Calculated properties

compound & space group & theory & calculated band gap [eV] \\
\hline
Ga3AlP3As & Amm2 & HSE06 & 2.04 \\
Ga$_5$N$_2$P$_3$ & R3m, no. 160 & vdW-DF-cx & 0.00 \\